With B2GP-PLYP-D3(BJ)//ωB97X-D3(BJ), we obtain for e + (CF3)2CO → CF3 + CF3CO+ + 2e (dissociative ionization, gas phase) (parent molecule: hexafluoroacetone) (remark: this method's mean absolute error is over its lab check's limit) a thermodynamic threshold energy at 0 K of 11.96 eV. With ωB97M-V//ωB97X-D3(BJ), we obtain for the gas-phase ion-pair formation e⁻ + PGMEA → CH3OCH2CH(CH3)OCO⁺ (as loosely held pieces) + CH3⁻ + e⁻ (parent molecule: 1-methoxy-2-propyl acetate) (remark: not checked against measurements) a thermodynamic threshold energy at 0 K of 9.84 eV. With CCSD(T)//ωB97X-D3(BJ), we obtain for the gas-phase ion-pair formation e⁻ + SeMe(SiH3) → Se(SiH3)⁻ + CH3⁺ + e⁻ (remark: not checked against measurements) a thermodynamic threshold energy at 0 K of 9.77 eV. Calculations on the gas-phase dissociative ionization e⁻ + P(NMe2) → P + NMe2⁺ + 2 e⁻ with ωB97M-V//ωB97X-D3(BJ) (remark: not checked against measurements; a ground state's spin is unsure; the ion is taken intact, though it has a lower isomer) yield a thermodynamic threshold energy at 0 K of 11.82 eV. With PBE0-D3(BJ)//ωB97X-D3(BJ), we obtain for the gas-phase dissociative electron attachment e⁻ + BuPO3H2 → CH3CHCH2CH2P(O)(OH)2 + H⁻ (parent molecule: butylphosphonic acid) (remark: not checked against measurements) a thermodynamic threshold energy at 0 K of 3.42 eV. With r²SCAN-D4//ωB97X-D3(BJ), we obtain for dissociative electron attachment to gas-phase CoO(OH)2 forming OH⁻ and CoO(OH) (remark: not checked against measurements; the double hybrid and the other functionals disagree) a thermodynamic threshold energy at 0 K of 1.21 eV. Calculations on the gas-phase electron-impact dissociative ionization GeH2(AsH3) + e⁻ → H⁺ + GeH(AsH3) + 2e⁻ with r²SCAN-D4//ωB97X-D3(BJ) (remark: not checked against measurements) yield a thermodynamic threshold energy at 0 K of 16.45 eV. With r²SCAN-D4//ωB97X-D3(BJ), we obtain for the gas-phase dissociative electron attachment e⁻ + Mo(CO)3(CNMe) → Mo(CO)3⁻ + CNMe (CNMe: methyl isocyanide) (remark: not checked against measurements) a thermodynamic threshold energy at 0 K of 0.54 eV. Calculations on the reaction IrBr(g) + e⁻ → Ir⁺(g) + Br⁻(g) + e⁻ with B2GP-PLYP-D3(BJ)//ωB97X-D3(BJ) (remark: not checked against measurements; a ground state's spin is unsure) yield a thermodynamic threshold energy at 0 K of 8.60 eV. With PBE0-D3(BJ)//ωB97X-D3(BJ), we obtain for the gas-phase dissociative ionization e⁻ + TaCl4(OMe) → TaCl4 + OCH3⁺ (rearranged) + 2 e⁻ (remark: not checked against measurements) a thermodynamic threshold energy at 0 K of 11.29 eV. Calculations on the gas-phase dissociative ionization e⁻ + AsPhCl2 → AsCl2⁺ + Ph + 2 e⁻ with r²SCAN-D4//ωB97X-D3(BJ) (remark: not checked against measurements) yield a thermodynamic threshold energy at 0 K of 11.51 eV. Calculations on the gas-phase dissociative ionization e⁻ + Zn(CF3) → Zn⁺ + CF3 + 2 e⁻ with CCSD(T)//ωB97X-D3(BJ) (remark: not checked against measurements) yield a thermodynamic threshold energy at 0 K of 10.14 eV. With ωB97M-V//ωB97X-D3(BJ), we obtain for the gas-phase electron-impact dissociative ionization MnF4 + e⁻ → F⁺ + MnF3 + 2e⁻ (remark: not checked against measurements) a thermodynamic threshold energy at 0 K of 19.69 eV. Calculations on the gas-phase dissociative ionization e⁻ + MoOCl(OEt) → MoO(OEt) + Cl⁺ + 2 e⁻ with PBE0-D3(BJ)//ωB97X-D3(BJ) (remark: not checked against measurements) yield a thermodynamic threshold energy at 0 K of 17.28 eV. Calculations on the gas-phase electron–SnCl3I collision process yielding the SnCl2I⁺ fragment ion, a neutral Cl atom and 2 free electrons with PBE0-D3(BJ)//ωB97X-D3(BJ) (remark: not checked against measurements) yield a thermodynamic threshold energy at 0 K of 11.72 eV. Calculations on the gas-phase dissociative electron attachment e⁻ + AuMe3(PMe3) → AuMe3⁻ + PMe3 with r²SCAN-D4//ωB97X-D3(BJ) (remark: not checked against measurements) yield a thermodynamic threshold energy at 0 K of 0.65 eV. Calculations on the gas-phase dissociative ionization e⁻ + VO(OiPr)2 → V(OiPr)2⁺ + O + 2 e⁻ with PBE0-D3(BJ)//ωB97X-D3(BJ) (remark: not checked against measurements) yield a thermodynamic threshold energy at 0 K of 12.60 eV. Calculations on the gas-phase dissociative electron attachment e⁻ + NHSiMe3 → SiMe3 + NH⁻ (parent molecule: trimethylsilylaminyl radical) with PBE0-D3(BJ)//ωB97X-D3(BJ) (remark: not checked against measurements) yield a thermodynamic threshold energy at 0 K of 3.59 eV. Calculations on the gas-phase dissociative electron attachment e⁻ + EtCOMe → CH3CH2C(O)CH2⁻ + H (parent molecule: 2-butanone) with CCSD(T)//ωB97X-D3(BJ) (remark: not checked against measurements) yield a thermodynamic threshold energy at 0 K of 2.35 eV. With CCSD(T)//ωB97X-D3(BJ), we obtain for the gas-phase dissociative electron attachment e⁻ + SiH2(NCMe) → SiH2⁻ + MeCN (NCMe: acetonitrile) (remark: not checked against measurements) a thermodynamic threshold energy at 0 K of -0.25 eV. With r²SCAN-D4//ωB97X-D3(BJ), we obtain for the gas-phase dissociative ionization e⁻ + Zr(NMe2)(OH)2 → Zr(OH)2 + NMe2⁺ + 2 e⁻ (remark: not checked against measurements; a ground state's spin is unsure; the ion is taken intact, though it has a lower isomer) a thermodynamic threshold energy at 0 K of 12.48 eV. Calculations on dissociative electron attachment to gas-phase SnHCl3 yielding SnCl3⁻ + H with B2GP-PLYP-D3(BJ)//ωB97X-D3(BJ) (remark: not checked against measurements) yield a thermodynamic threshold energy at 0 K of -1.29 eV. Calculations on the gas-phase electron-impact dissociative ionization TiCl3(OCH2CF3) + e⁻ → Cl⁺ + TiCl2(OCH2CF3) + 2e⁻ with ωB97M-V//ωB97X-D3(BJ) (remark: not checked against measurements) yield a thermodynamic threshold energy at 0 K of 16.72 eV. Calculations on the capture of a free electron by vapor-phase CF3CF2CHF2 with dissociation to C2F5⁻ + CHF2 (parent molecule: 1,1,1,2,2,3,3-heptafluoropropane) with PBE0-D3(BJ)//ωB97X-D3(BJ) (remark: not checked against measurements) yield a thermodynamic threshold energy at 0 K of 2.03 eV.